crystal & symmetry & functional & result \\
\hline
monoclinic Ca2Ir2Si2C & C2/m & r2SCAN meta-GGA & quadrupole coupling size (Ir) 277 MHz; highest NQR line (Ir) 142 MHz; field gradient's asymmetry (Si) 0.27 \\
hexagonal SrIr3Si2 & P6/mmm & r2SCAN meta-GGA & quadrupole coupling size (Ir) 229 MHz; highest NQR line (Ir) 115 MHz \\